{"formula": "CH3CHI on PF3-precovered Mo(110) (3.6 PF3/nm²)", "case": "1.12 nm² cell", "xc": "rev-vdW-DF2", "q_ads (Bader) [e]": 0.12, "work function shift upon adsorption [eV]": -0.55, "harmonic ν_max of the adsorbate [cm⁻¹]": 3108}
{"formula": "OOH on PF3-precovered Rh(111) (3.0 PF3/nm²)", "case": "1.01 nm² cell", "xc": "rev-vdW-DF2", "remark": "an adsorbed state may be short-lived", "q_ads (Bader) [e]": -0.54, "work function shift upon adsorption [eV]": -0.05, "harmonic ν_max of the adsorbate [cm⁻¹]": 3584}
{"formula": "Ir(Me-amd)(CO)2 adsorbed on Ir(111) precovered with 7.4 Si per nm²", "case": "1.61 nm² cell, Me-amd: N,N'-dimethylacetamidinate", "xc": "rev-vdW-DF2", "remark": "the surface itself rearranges", "q_ads (Bader) [e]": -0.92, "work function shift upon adsorption [eV]": -0.90, "harmonic ν_max of the adsorbate [cm⁻¹]": 3084}